We ran HSE06 on neutral Va_Hg (site 1 of 2) in HgS₃Zn₂ (space group R3, #146) (24-site supercell) (remark: doubtful: the run may have ended in a false, metastable or unconverged electronic or spin state) and found that its theoretical widest DOS gap near the Fermi level EF is 1.913 eV.

Measurements on HfO4Si (amorphous) find a band gap of 6.0 eV. We ran HSE06 on zircon-type HfO₄Si and found that its theoretical widest DOS gap near the Fermi level EF is 7.239 eV and its theoretical energy gap between occupied and unoccupied states is 7.239 eV.